Computed values

Compound & Symmetry & System & experimental value & Functional & Remark & Result \\
\hline
CdHgZnSe$_{3}$ & Imm2, orthorhombic & - & - & MACE-MPA-0 (machine-learned potential) & - & mean atomic volume 28 A^3/atom \\
AgCu$_{2}$Ga & P4/mmm, tetragonal & +1% (001) biaxial strain & - & r²SCAN & - & density of states within about 0.2 eV of the Fermi energy 0.254 states/eV per atom; mean Fermi velocity ⟨v$_{F}$⟩ 11.05 10⁵ m/s; average in-plane stress (σ$_{xx}$ + σ$_{yy}$)/2 (tensile > 0) 0.814 GPa \\
tolbachite (cupric chloride) & C2/m, monoclinic & - & - & LDA (VWN) & - & calculated bandgap energy 0.0 eV \\
CrFeSe$_{2}$ & P$\bar{4}$m2, tetragonal & - & - & DFT-LDA & - & magnetization M 0.6 Bohr magnetons per atom \\
LaBi5Al2O12 & Cm & - & - & r²SCAN & - & mean atomic volume 15 A^3/atom \\
Ti$_{2}$Ta$_{2}$Si$_{3}$Ge & Pmm2, orthorhombic & - & - & PET-OMat-S (machine-learned potential) & - & formation energy -0.4 eV atom⁻¹ \\
AgCrSSe & R3m, rhombohedral & pressure: 1.5 GPa & - & GGA-PBE & - & volumetric change -2.018 % \\
BST50 & I4mm, tetragonal & under +3% shear between [001] and [100] & - & GGA-PBE & doubtful: the reference from which the result counts may be unsound & E(ε) − E(0) 1.790 meV atom⁻¹ \\
Al2AsSb & R3m & +1% uniaxial strain along [11-20] & - & PET-MAD-S 1.6 (machine-learned potential) & - & mean atomic volume 26 A^3/atom \\
HfVSe4 & R-3m & - & - & GGA-PBEsol & - & max. atomic spin moment m$_{s}$ 1.748 μB \\
CoNiF$_{4}$ & P2$_{1}$/c, monoclinic & uniaxial [010] strain of -2.25%, laterally clamped & - & GGA-PBEsol & - & magnetization M 0.0 Bohr magnetons per atom \\
Zr$_{2}$TaNbN$_{4}$ & P$\bar{6}$m2, hexagonal & - & - & GGA-PBEsol & - & formation energy -1.7 eV atom⁻¹ \\
Y$_{2}$Mn$_{2}$O$_{7}$ & Fd$\bar{3}$m, cubic & FM ordering & - & PBEsol+U & - & max. atomic spin moment m$_{s}$ 2.992 μB \\
ordered Sn$_{0.125}$Ge$_{0.625}$Si$_{0.25}$ & P3m1, trigonal & -0.5% uniaxial deformation along [0001] & - & GFN1-xTB (tight binding) & - & density of states within about 0.2 eV of the Fermi energy 0.103 states/eV per atom; E(ε) − E(0) 0.219 meV atom⁻¹; longitudinal stress in uniaxial tension (+) or compression (−) -0.552 GPa \\
CsSb$_{2}$Se$_{4}$ & P$\bar{1}$, triclinic & +3% (001) biaxial strain, out-of-plane dimension fixed & - & GGA-PBEsol & - & hole conductivity effective mass (directional harmonic mean) 0.833 m0; E(ε) − E(0) 7.982 meV atom⁻¹; average in-plane stress (σ$_{xx}$ + σ$_{yy}$)/2 (tensile > 0) 1.327 GPa \\
face-centered cubic elemental silver & - & - & shear modulus = 29 GPa (fcc), Young's modulus = 78 GPa, C11 = 124 GPa (single crystal, 300 K), C12 = 93 GPa (single crystal, 300 K), C44 = 44 GPa (fcc, single crystal) & optB86b-vdW & - & mean Fermi velocity ⟨v$_{F}$⟩ 14.13 10⁵ m/s; polycrystalline shear modulus in the Voigt-Reuss-Hill approximation 31.87 GPa; aggregate Young's modulus Y (VRH) 87.01 GPa; elastic stiffness c11 129.9 GPa; elastic stiffness c12 96.38 GPa; elastic stiffness c44 48.90 GPa \\
HgPtF₆ & R3̄m, #166 & - & - & GGA-PBEsol & - & effective mass of electrons 1.05 m0 \\
MgSnO$_{2}$ & Pmm2, orthorhombic & ordering with Pmm2 symmetry, 67% of pairs unlike & - & r²SCAN0 & doubtful: it includes the strain energy of another functional's geometry & ΔE vs. Imma order 15.94 meV atom⁻¹ \\
Li2TaNbO6 & R-3 & +2.4% uniaxial strain along [1-100], other dimensions held & - & GGA-PBE & doubtful & hole conductivity effective mass (directional harmonic mean) 1.905 m0 \\
Ba$_{2}$ZrNbO$_{6}$ & P4/mmm, tetragonal & -2.4% (100) biaxial strain, out-of-plane dimension fixed & - & GGA-PBE & - & density of states within about 0.2 eV of the Fermi energy 0.196 states/eV per atom \\
beta-nickel monoaluminide & - & -2.4% uniaxial deformation along [001] & - & PET-OMat-S (machine-learned potential) & without LO-TO splitting & highest optical phonon frequency at Γ 297 cm-1 \\
ordered ZrSe$_{0.5}$Te$_{1.5}$ & P3m1, trigonal & -0.5% (0001) biaxial strain & - & rev-vdW-DF2 & - & unit-cell parameter a 3.834 Å; c-axis lattice parameter 13.62 Å; density 6.171 g/cm^3; mean NN distance 2.845 Å; shortest Zr–X distance (X in the first shell) 2.707 Å; longest Zr–neighbour distance in the first coordination sphere 2.947 Å \\
IrCo & R-3m & - & - & AM05 & not the ground state & mean atomic volume 12 A^3/atom \\
TiSiC$_{2}$ & R3m, rhombohedral & -2% uniaxial deformation along [0001] & - & GGA-PBE & - & lowest optical phonon frequency at Γ (imaginary shown as negative) 173.4 cm-1 \\